Simulation summary

B3LYP-D4/C-PCM gives the second transition state in the aqueous oxidation of the Si-Si bond of SiHF-Si on an edge of a ten-atom cage cut from silicon and capped with H, as on a (100) face (a cluster model of silicon) by H2O2 with NH3 (3 further explicit waters, etchant at 1 mol/L, its parts already together, multistep oxidation; at this point: Si-O forms, Si-Si breaks, O-O breaks and H transfer) a Si-Si distance (bond to the leaving group) of 2.504 Å and a magnitude of the imaginary frequency of 369 cm-1.
ωB97X-D3(BJ) predicts that the gas-phase formation of SiHI2SiCl3 and SiHCl3 from SiH2I2 and Si2Cl6 by silylation has a Si-Si distance (new bond in the first product) of 2.31 Å, a Si-Si Mayer bond order (new bond in the first product) of 0.91, a Hirshfeld charge on the Si at the reaction site in the first product of 0.15 e, a Si-H distance (new bond in the second product) of 1.47 Å, a Si-H Mayer bond order (new bond in the second product) of 0.94 and a Hirshfeld charge on the Si in the second product of 0.35 e.